thin Al<sub>2</sub>O<sub>3</sub> layer, melted and quenched, on top of an fcc-Cu(111) surface, layer of 51 atoms per nm², mean of 2 samples, 89 Å² surface cell by r2SCAN (remark: not checked against measurements; a learned potential made the layer) => fraction of reflected electrons with conserved in-plane wavevector 0.47, interband reflection probability of electrons 0.00
bare Ru(0001), ordered monolayer of the thiol C11H24S (R-SH → RS* + ½ H2, R = undecyl), 3.97 molecules per nm², 1 per cell by rev-vdW-DF2 (remark: this kind of calculation missed its lab check; such tilts were far too large) => chain tilt with respect to the substrate normal 47 °
methylated amorphous SiO<sub>2</sub> with 2.8 Si-CH<sub>3</sub>/nm² and 1.4 OH/nm² (model of SiOCH), H2 adsorbed on a full inhibitor layer of pivalic acid (bound by tBuCOOH + OH* → C5H9O2* + H2O; 0.7 per nm²), 1.45 nm² cell, gas at 10 Pa by transition-state theory on rev-vdW-DF2//r2SCAN+rVV10 (remark: r2SCAN+rVV10 missed its lab check on layers' densities and losses; one patch of a glass that a learned potential made; the slab may have a lower form) => log10 θ<sub>eq</sub> of the intact molecule at 250 °C, neglecting reactions -6.6
antipolar orthorhombic (Pbca) HfO2, clamped to the polar phase's (111) plane at +3% biaxial strain, in its own lowest orientation by HSE06 on r2SCAN+rVV10 geometries (remark: not checked against measurements) => calculated E<sub>gap</sub> 5.8 eV
AlMe3 adsorbed on bare bixbyite Y2O3(111), coverage 0.52 per nm², intact by r2SCAN+rVV10 (remark: not checked against measurements) => adsorption energy relative to half a TMA dimer in the gas phase -2.37 eV
Pt in Fm-3m, cubic, kink on the close-packed B-type step (triangular microfacet) on the (111) surface, unreconstructed, from the vicinal (17 19 9) surface with kinks 12.5 Å apart and terraces 8.0 Å wide, for the Pt atom with 8 neighbours within 3.32 Å by PBEsol => displacement u<sub>⊥</sub> from the bulk lattice site (normal to the vicinal plane, positive outwards) -0.11 Å, average bond length change relative to bulk -1.4 %, centre of the occupied d band (ε<sub>d</sub> − E<sub>F</sub>) -2.72 eV
the gas-phase reaction GaMe3(C2H4) → GaMe3 + C2H4 by ωB97M(2)//PBE0-D3(BJ) (remark: this method missed its lab check; a ligand is only loosely held) => enthalpy of bond dissociation at 298 K 22.5 kJ mol⁻¹
P42/nmc-phase Hf<sub>0.5</sub>Zr<sub>0.5</sub>O<sub>2</sub> whose cation sites are 3.12% Zn and whose O sites are 1.56% vacant, the vacancies compensating the dopant, clamped to the polar phase's (001) plane at 0% biaxial strain, in its own lowest orientation, one quasi-random Zr16Hf15ZnO63 cell by LDA (remark: the same calculation in r2SCAN+rVV10 missed its lab check) => ε<sub>r</sub>^S (static, mean) 52.8, zero-frequency out-of-plane permittivity, strain-clamped, with in-plane fourfold axis 69.2, minimum principal value of the static relative permittivity tensor at fixed strain 19.6, intermediate principal static dielectric constant at constant strain 64.0, ε<sub>max</sub>^S (static, largest principal value) 74.8
an isolated pair of neutral Zr and Sn atoms, lowest electronic state found, relative to the separate atoms by scalar-relativistic CCSD(T) (remark: not checked against measurements) => interatomic potential energy U(r) at r = 1 Å 235.0 eV, interatomic potential energy U(r) at r = 1.1 Å 156.1 eV, interatomic potential energy U(r) at r = 1.2 Å 105.4 eV, interatomic potential energy U(r) at r = 1.3 Å 71.55 eV, interatomic potential energy U(r) at r = 1.4 Å 48.59 eV, interatomic potential energy U(r) at r = 1.5 Å 32.67 eV
amorphous InGaZnO4, Ga atom (bonded to 4 O; 3.91 Å from the defect) at interstitial H (charge +1; as a hydroxyl; nearest metals Zn at 2.2 Å, In at 2.6 Å, Ga at 2.7 Å, In at 2.8 Å and Ga at 2.9 Å) by r2SCAN (remark: such values missed their lab check; a learned potential made the glass) => quadrupole interaction constant C_Q of the ⁷¹Ga nucleus -8.5 MHz, asymmetry parameter of the nuclear quadrupole interaction 0.88
acetic acid adsorbed on 4H-SiC(0001), with one OH on each top Si atom, coverage 1.02 per nm², intact by r2SCAN+rVV10 (remark: an idealized termination) => shortest hydrogen-to-acceptor distance, O-H···O, with the H from the adsorbate 1.65 Å, largest adsorption-induced change in O-H bond length 0.029 Å, largest adsorption-induced change in C-O bond length -0.028 Å, largest adsorption-induced change in C-H bond length -0.002 Å
gaseous pentamethylcyclopentadiene (C5Me5H), C atom (bonded to 3 H and C; C-C 1.49 Å; the higher in binding energy of 2 such; one of 2 alike), isolated molecule by RPBE ΔSCF on r2SCAN+rVV10 geometries => C 1s BE (vs. E<sub>vac</sub>, one-point calibration to experiment) 290.30 eV, carbon 1s core-electron binding energy shift (ΔCEBE) from C bonded to 4 H in gaseous CH<sub>4</sub> -0.54 eV